Computed values

amorphous InGaZnO4 (cooled at 270 K/ps), In atom (with a share of the trapped electrons; neighbours O at 2.15, 2.20, 2.20, 2.21 and 2.56 Å; nearest metal In at 2.80 Å; 4.25 Å from the defect) at interstitial H (charge -1; as a hydroxyl; nearest metals Ga at 2.3 Å, Ga at 2.8 Å, In at 3.3 Å, In at 3.3 Å and In at 3.6 Å)
functional: DFT (r2SCAN)
remark: a learned potential made the glass; metals trap two of the electrons, and in HSE06 such forms are almost never as stable as charge +1
gain ΔNs in sphere-integrated s-state occupation, referenced to the same atom in the defect-free system: 0.09

Ti segregated to the (21-31) twin boundary of hcp Ru, substitutional at the most open Ru site, one solute per 0.93 nm²
functional: DFT (r2SCAN)
remark: this method missed its lab check
segregation energy relative to a substitutional site in bulk Ru (negative = favorable segregation): -0.50 eV

diamond cubic Si [Fd-3m, No. 227], substitutional Te impurity, spin state with total moment 0 μB for defect charge +2 and 1 μB for defect charge +1
functional: hybrid DFT (HSE06)
remark: such energies were too low in their lab check
classical (Franck-Condon) emission energy for radiative electron capture at charge +2: 0.38 eV
vertical electron photoionization energy of the defect in charge state +1: 0.43 eV
vertical emission energy for radiative hole capture at charge state +1: 0.70 eV
vertical photoionisation energy for hole release from charge state +2: 0.76 eV

OH-terminated amorphous SiO2 (4.1 OH nm⁻²), Si2Cl6 adsorbed on a full inhibitor layer of (dimethylamino)trimethylsilane (bound by SiMe3(NMe2) + H* → SiC3H9* + C2H7N; 2.8 per nm²), 1.45 nm² periodic slab model
functional: rev-vdW-DF2//r2SCAN+rVV10
remark: not checked against measurements; one patch of a glass that a learned potential made; the slab has a lower form
energy of molecular adsorption, with negative values meaning bound: -0.46 eV

OH-terminated amorphous HfO2 (6.7 OH nm⁻²), reaction [C4H9O3P]H* + HfCl4 → [C4H9O3P]HfCl3* + HCl at a full inhibitor layer of butylphosphonic acid (bound by BuPO3H2 + OH* → PC4H10O3* + H2O; 3.3 per nm²), less one molecule per cell,, 1.19 nm² surface unit cell, gas-phase pressure of 10 Pa
functional: transition-state theory on ωB97M-V//r2SCAN+rVV10
remark: not checked against measurements; one patch of a glass that a learned potential made; the reference layer relaxed to a lower form; with estimated vibrations
log10(k/s⁻¹) from the adsorbed state at 250 °C: 3.7